First-principles data

clean anatase TiO2(101), F atom (bonded to C; one of 3 alike) of intact adsorbed CF3COOH, coverage 0.86 per nm²; r²SCAN+rVV10; d(F–C): 1.33 Å; height relative to the topmost heavy atom of the surface before adsorption: 3.2 Å